Calculated properties

Within RPBE//rev-vdW-DF2, SiH2CH3 on Si-terminated PtSi(011) (cell axes b < a < c) pre-covered with 7.6 F/nm² (1.58 nm² surface supercell) (remark: the same calculation in rev-vdW-DF2 missed its lab check on clean surfaces; the surface itself rearranges; the layer rearranges into a lower form than its reference; may include a further rebuilding of the surface) is found to have a formation energy (against CH4(g), SiH4(g) and H2(g)) of 0.69 eV and a change in adsorption energy from the clean surface (positive if weaker) of 0.93 eV.
The recoil ejection of Sr from the surface of bare tetragonal SrTiO3(001), SrO-ended (kick along the outward normal to the Sr atom, which has 8 Sr-O bonds to the surface and lies 0.19 Å below the highest atom, 1.21 nm² cell at 0 K, one trajectory after a recoil of 11.77 eV) was studied in r2SCAN molecular dynamics, where its force pulling the Sr back (at 10.14 fs) equals 2.20 eV/Å, its force pulling the Sr back (at 21.35 fs) equals 2.93 eV/Å, its force pulling the Sr back (at 33.5 fs) equals 3.48 eV/Å, its force pulling the Sr back (at 44.71 fs) equals 4.02 eV/Å, its force pulling the Sr back (at 60.47 fs) equals 4.26 eV/Å and its force pulling the Sr back (at 78.47 fs) equals 2.46 eV/Å.
gaseous SiHBrI2 (name: bromodiiodosilane) was studied in binary-encounter-Bethe (BEB) theory on G0W0 levels//ωB97X-D3(BJ) (remark: not checked against measurements), where its total electron-impact ionization cross section at 70 eV equals 18.3 Å², its total electron-impact ionization cross section at 100 eV equals 16.7 Å², its total electron-impact ionization cross section at 200 eV equals 12.1 Å², its total electron-impact ionization cross section at 500 eV equals 6.63 Å² and its total electron-impact ionization cross section at 1000 eV equals 3.90 Å².
Within RPBE on r2SCAN geometries, Sn substituting for Ni in amorphous Ni50Ta50 (averaged over the different sites) (remark: the same calculation in r2SCAN missed its lab check; a learned potential made the glass; only 1 site gave a value; sites were chosen for an easy hop of the host's atom) is found to have an activation energy of the vacancy hop relative to Ni's own (barrier difference less binding) of 0.42 eV.
Sc on Al's site next to interstitial N in wurtzite AlN in P63mc (charge 0, Cs symmetry, local vibrational mode: the only one, mainly a stretch of N-N) was studied in PBEsol at r2SCAN's lattice, where its harmonic wavenumber equals 1281 cm-1.
a layer of atomic F on the ferromagnetic Co(0001) surface (F areal density 10.5 atoms nm⁻²) was studied in RPBE on rescaled rev-vdW-DF2 geometries (remark: the same calculation in rev-vdW-DF2 missed its lab check on pure metals; metastable, as a structure with another adatom moved lies lower), where its mean adsorption energy per F atom (F taken from gaseous HF minus ½ H2, negative if exothermic) equals -0.14 eV.
Within r2SCAN molecular dynamics, one impact of a neutral 5 eV H atom on bare TiN(100) (incident along the normal, on a line that passes 1.08 Å from N at the top and 1.12 Å from Ti 0.2 Å below the top, slab at 0 K) (remark: the total energy wasn't well conserved; one trajectory, not a mean; leaves out the loss to the electrons, which may be larger) is found to have a greatest recoil energy of any of the slab's Ti atoms of 0.46 eV and a greatest recoil energy of any of the slab's N atoms of 0.45 eV.
An In atom (bonded to 5 O; 2.78 Å from the defect) at an O vacancy (charge +2; the missing O was bonded to 4 In; nearest metals In at 2.6 Å, In at 2.7 Å, In at 2.7 Å, In at 2.8 Å and Zn at 3.4 Å) in amorphous In-Zn oxide (In:Zn = 1:1) was studied in LAK on r2SCAN geometries (remark: such values missed their lab check, which had only other elements; a learned potential made the glass; includes a lasting rearrangement of the glass; the sign means little, as η is near 1), where its quadrupole coupling C_Q of ¹¹⁵In equals 160 MHz.
Within collision-limit rate theory on PBE0-D3(BJ)//ωB97X-D3(BJ), the gas-phase ligand-exchange reaction HfH3Cl + BH3 → HfH4 + BH2Cl (remark: not checked against measurements; no saddle was found, and the real rate may be far lower; the pair may be trapped as a complex) is found to have a log10 of an upper bound on the rate constant in cm³ molecule⁻¹ s⁻¹ (100 °C, high-pressure limit) of -26.6, a log10 of an upper bound on the rate constant in cm³ molecule⁻¹ s⁻¹ (200 °C, high-pressure limit) of -22.9, a log10 of an upper bound on the rate constant in cm³ molecule⁻¹ s⁻¹ (300 °C, high-pressure limit) of -20.5 and a log10 of an upper bound on the rate constant in cm³ molecule⁻¹ s⁻¹ (400 °C, high-pressure limit) of -18.9.
Within ωB97X-D3(BJ), the protonolysis reaction ReF6(g) + HCl(g) → ReClF5(g) + HF(g) is found to have a Re-Cl distance (new bond in the first product) of 2.24 Å, a Re-Cl Mayer bond order (new bond in the first product) of 1.22, a Hirshfeld charge on the Re in the first product of 0.84 e, a H-F distance (new bond in the second product) of 0.93 Å and a H-F Mayer bond order (new bond in the second product) of 0.97.
Within DFT (PBEsol), the band of the O-H stretch of hydrogen-bonded OH bonded to Si (one mode per cell) at the reacting site after the step O-H* + O-MoOCl3* → (O)2MoOCl2* + HCl (earlier: MoOCl4 binds at O-H and loses Cl as HCl) on amorphous SiO2 with 4.1 OH/nm² (1.5 nm² supercell) (remark: not checked against measurements; one small patch, and a learned potential made the glass; another conformer than in r2SCAN+rVV10; the product may have lower forms) is found to have an infrared intensity (per cell, field normal to the surface) of 82 km/mol.
The band of the scissor of CH2 bonded to C and two Ru (mixed with the antisymmetric deformation of CH3 bonded to C; one mode per cell) at the reacting site after the step ZnEt2 → ZnEt* + Et* on Ru(0001) surface with a (2×2) overlayer of O in hcp hollows at 0.25 ML coverage (1.0 nm² supercell) was studied in r2SCAN+rVV10 (remark: the product may have lower forms), where its share of the named motion in the band equals 61 %.